Calculated properties

orthorhombic Sc5Ge3 (space group Fmmm, #69), neutral interstitial H atom (H_i), 32-atom supercell / HSE06 hybrid DFT / density of states within about 0.4 eV of the Fermi level: 0.699 states/eV per atom